ordered SnS₁.₂₅Se₀.₇₅ [Cm], ordered Cm structure with 54% unlike-atom pairs by MACE-MPA-0 (machine-learned potential) (remark: doubtful: it includes the strain energy of another functional's geometry) -> energy per atom referenced to the Cm-ordered phase with 33% unlike pairs -2.609 meV per atom
Hf4Se5Te3 [Cm], Cm order with 46% unlike pairs by r²SCAN (remark: doubtful: it includes the strain energy of another functional's geometry) -> energy per atom referenced to the Cm-ordered phase with 33% unlike pairs -7.314 meV per atom